Compound; Space group; Case; Functional; Remark; Result
aluminium nitride; -; Ga-for-Al substitution complexed with an O-for-N substitution, charge +1, atom: N with 3 Al at 1.89 to 1.90 Å and 1 Ga at 1.90 Å, 1.9 Å from the defect; HSE06 ΔSCF on r²SCAN geometries; such values missed their lab check; core-level N 1s binding-energy shift (relative to the perfect crystal) 0.74 eV
boundary in a bicrystal of WC-type MoP twinned on (314̄2); -; -; r2SCAN meta-GGA; not checked against measurements; "grain boundary energy 1.899 J/m²; excess volume per area 0.28 Å"
OH-terminated amorphous SiO₂ (4.1 OH nm⁻²); -; "(2,4-dimethylpentadienyl)(ethylcyclopentadienyl)ruthenium adsorbed on a full inhibitor layer of (dimethylamino)trimethylsilane (bound by SiMe3(NMe2) + H* → SiC3H9* + C2H7N; 2.8 per nm²), supercell area of 1.45 nm²"; r²SCAN+rVV10; "not checked against measurements; one patch of a glass that a learned potential made; the slab has a lower form"; molecular adsorption energy (negative if bound) -0.58 eV
hydroxylated monoclinic HfO₂(1̄11) surface (2.3 terminal OH/nm², 2.3 bridging OH/nm²); -; "N atom (bonded to H, N and C; donating an H bond to O) of intact adsorbed benzotriazole, at a coverage of 0.76/nm²"; r²SCAN ΔSCF on r²SCAN+rVV10 geometries; not checked against measurements; "core-level N 1s binding-energy shift (relative to N bonded to H, C and N in gaseous benzotriazole) -1.05 eV; initial-state part of the N 1s shift (relative to N bonded to H, C and N in gaseous benzotriazole) 0.26 eV; final-state (screening) part of the N 1s shift (relative to N bonded to H, C and N in gaseous benzotriazole) -1.31 eV"
a 6-atom Ir cluster on bare GaN(10-10); -; lowest form found, unreacted with the surface; HSE06+D3(BJ)//r²SCAN+rVV10; "the same calculation in r2SCAN+rVV10 missed its lab check; a larger cell may hold a lower, longer shape; rests on an intact structure that is metastable against reacting with the surface; the program warned about an electronic state; the flat form isn't level"; "binding energy per atom against isolated adatoms (positive if bound) 1.59 eV; binding energy per atom against free atoms (positive if bound) 5.15 eV; energy to split into adsorbed clusters of 4 and 2 atoms 2.32 eV"
TiO₂ (anatase); -; (001) epilayer with +3% biaxial strain, sp. gr. P41212; DD-PBE0 on r²SCAN+rVV10 geometries; not checked against measurements; calculated band gap 3.39 eV
4H-SiC; P63mc; B on C's site next to B on C's site, 4H polytype, charge -1, spin 1/2, on the quasi-cubic site of C and the quasi-cubic site of C, about Cs symmetry, nucleus: Si with 2 C at 1.87 to 1.88 Å and 2 B at 1.96 Å, 1.96 Å from the atom with the most spin; r²SCAN on HSE06 geometries; the isotropic part lacks core polarization; "isotropic ²⁹Si hyperfine coupling a 13.3 MHz; axial ²⁹Si hyperfine coupling b (A∥ = a + 2b) -23.0 MHz"
melt-quenched amorphous InGaZnO₄ (quench rate 270 K/ps); -; "Zn atom (bonded to 4 O; 3.62 Å from the defect) at an O vacancy holding one H (charge +1; as H on metal; the missing O was bonded to 1 In, 1 Ga and 2 Zn; nearest metals Ga at 1.9 Å, In at 2.2 Å, Zn at 2.3 Å, Zn at 2.5 Å and Zn at 3.6 Å)"; LAK on r²SCAN geometries; "such values missed their lab check; a learned potential made the glass; includes a lasting rearrangement of the glass"; quadrupole coupling C_Q of ⁶⁷Zn 19.9 MHz
NH₂NH* dissociation to NHNH* + H* on F/Ru(0001) with 9.8 F atoms/nm²; -; A = 1.02 nm²; r²SCAN+rVV10//rev-vdW-DF2; the same calculation in rev-vdW-DF2 missed its lab check on clean surfaces' barriers; "activation barrier from the adsorbed reactant 2.23 eV; reverse activation barrier from the separately adsorbed products 1.27 eV; energy of the transition state less that on the clean surface, both relative to the gas 0.29 eV"
Mg at the Σ11 (332)[1-10] symmetric tilt grain boundary in bcc Mo; -; one solute atom per 0.93 nm²; r2SCAN meta-GGA; this method missed its lab check; segregation energy from a substitutional site in bulk Mo (negative if bound) (most stable site) -0.31 eV
dissociation of adsorbed CH₃CHCHN(CH₂)CH₂ into CH₂CHCHN(CH₂)CH₂* and H* on Si-terminated NiSi₂(111); -; -; RPBE//rev-vdW-DF2; -; activation barrier from the adsorbed reactant 1.16 eV
Cu₂As; P4/nmm; (110) single crystal, in-plane transport perpendicular to [11̄0], fully diffuse surface scattering (p = 0); r²SCAN + a Boltzmann size-effect model; "not checked against measurements; its bulk resistivity comes from a calculation that missed its lab check"; "thin-film resistivity at 295 K (5 nm thick) 31.8 μΩ cm; thin-film resistivity at 295 K (10 nm thick) 24.7 μΩ cm; thin-film resistivity at 295 K (20 nm thick) 20.9 μΩ cm"
layer of B adatoms on the (0001) surface of Co; -; A = 0.85 nm²; RPBE//rev-vdW-DF2; "not checked against measurements; at best metastable in rev-vdW-DF2; lies above a mixture of thinner and denser layers in rev-vdW-DF2; may be far too high, as forms that rebuild the surface were set aside"; mean formation energy per adsorbate (14.1 per nm², against BH3(g) and H2(g)) -0.81 eV
β-Ga2O3; C2/m; Pt migration by the interstitial mechanism, path: the lowest for long-range travel along one line, charge +2; HSE06 hybrid DFT; not checked against measurements; migration barrier 1.41 eV
AlCp adsorbed on Al-terminated θ-CuAl2(001) precovered with 10.9 Al per nm²; -; A = 1.46 nm²; optB88-vdW//rev-vdW-DF2; "the same calculation in rev-vdW-DF2 missed its lab check on clean surfaces; it binds differently on the clean surface"; change in adsorption energy from the clean surface (positive if weaker) -0.32 eV
a-In–Ga–Zn–O with cation ratio In:Ga:Zn = 2:2:1; -; O atom (bonded to 2 In and 1 Ga at 1.81 to 2.13 Å) (the higher in coupling of 2 such), non-defective cell, melt-quench realization 3; r²SCAN with semicore states; "such values missed their lab check; a learned potential made the glass"; quadrupole coupling C_Q of ¹⁷O 5.74 MHz